Simulation summary

HSE06+D3 run on rhombohedral ZrSHCl [R3m], two-dimensional crystal, 2 monolayers (remark: doubtful) finished: electron affinity = 5.61 eV
sX-LDA run on rhombohedral CaBi₂O₄ [R3̄m], two-dimensional crystal, 2 monolayers finished: electron affinity = 2.13 eV
SOGGA run on Ruddlesden-Popper Ba₂ZrO₄ (1 0 0) surface, 10.4 Å thick film finished: electron affinity = 1.11 eV
r2SCAN+rVV10 run on Hf₄ZrS₄Se₆, two-dimensional crystal finished: electron affinity = 5.07 eV